| compound | symmetry | case | theory | remark | result |
|---|---|---|---|---|---|
| SnPbGe₄Si₁₀ | Amm2 | (010) in-plane biaxial strain of +1.5%, no out-of-plane cell relaxation | r²SCAN | - | average nearest-neighbor distance ⟨d_NN⟩ 2.420 Å; d_min(Pb–first shell) 2.632 Å; maximum first-shell bond length around lead 2.645 Å |
| HoIn₂O₄Cl | P4/mmm | keeping the HoBi₂O₄Cl lattice | r²SCAN | - | highest spin magnetic moment among all atomic sites 3.892 μ_B |
| LiCdCl₃ | C2/m | - | rev-vdW-DF2 | - | electron band mass 0.48 m_0 |
| AgGaTe2 | I-42d | +1.5% biaxial strain in the (001) plane | HSE06 | - | electron band mass 0.10 m_0 |
| ordered MoSSe₀.₅Te₀.₅ | P2₁/m | - | PBEsol | - | theoretical density 6.092 g/cm3; average nearest-neighbor distance ⟨d_NN⟩ 2.476 Å; lattice parameter a 6.550 Å; b 3.177 Å; c-axis lattice parameter 12.12 Å; conventional-cell β 90.00 degrees |
| Ba₂Zr₂S₅ | P4/mmm | - | SevenNet-0 (machine-learned potential) | - | Hill shear modulus 20.91 GPa; VRH Young's modulus 55.99 GPa; single-crystal elastic constant C11 133.9 GPa; single-crystal elastic constant C12 76.48 GPa; single-crystal elastic constant C13 38.42 GPa; single-crystal elastic constant C33 47.92 GPa |
| K₄InBrCl₄ | Cm | - | B3PW91 | - | computed minimum direct energy gap 4.540 eV |
| MgTi₃Pt₄ | R3̄m | keeping the MgTi₃Co₄ lattice | LDA | - | computed energy band gap 0.00 eV |
| Pb₂FeNbO₆ | Fm3̄m | ε_[110] = +0.8%, uniaxial | HSE06 | not the ground state | net magnetization 0.50 Bohr magnetons per atom |
| SiNH6F | R3m | at 0.5 GPa | r2SCAN+D3(BJ) | - | strong-absorption onset (α = 10 μm⁻¹) 7.111 eV; reflectance at 589 nm 5.047 %; n(589 nm) 1.579; k (589 nm) 0.000; n(193 nm) 1.904; k (193 nm) 0.024 |
| Hf₅Si₃ | P6₃/mcm | keeping the Ti₅Si₃ lattice | mBEEF | - | average DOS within approximately ±0.4 eV of the Fermi level 0.370 states/eV per atom |
| Al5PSb4 | R3m | +1.5% biaxial strain in the (0001) plane, other dimensions held | PBEsol | - | computed energy band gap 0.20 eV |